When Mg$_{3}$Al (Pm$\bar{3}$m) is calculated with r²SCAN (remark: doubtful), the average electron speed at the Fermi level is 10.36 10⁵ m/s.
We ran r²SCAN on Bi$_{2}$AsN (P4/mmm) (remark: doubtful) and found that its average electron speed at the Fermi level is 4.854 10⁵ m/s.
We ran HISS on Pt$_{3}$Al (P$\bar{6}$m2) (with the lattice vectors of Au$_{3}$Al) (remark: doubtful) and found that its average electron speed at the Fermi level is 8.453 10⁵ m/s.
We ran DFT-LDA on Zn2PtAg (P4/mmm) (remark: doubtful) and found that its average electron speed at the Fermi level is 10.28 10⁵ m/s.
When CaGe (Cmcm) (+3% equibiaxial strain in (001)) is calculated with r2SCAN+SOC (remark: doubtful), the average electron speed at the Fermi level is 3.881 10⁵ m/s.
When ZrCdIn$_{2}$ (P4/mmm) is calculated with r²SCAN (remark: doubtful), the average electron speed at the Fermi level is 7.519 10⁵ m/s.
We ran r²SCAN on B2 CaPd (remark: doubtful) and found that its average electron speed at the Fermi level is 5.100 10⁵ m/s.
We ran SCAN on Ca$_{2}$Pd (I4/mmm) and found that its average electron speed at the Fermi level is 5.101 10⁵ m/s.